Simulation summary

formula, functional, interface energy [J/m²]
ErPt3 on AlGaAs2(001), r2SCAN meta-GGA, 0.60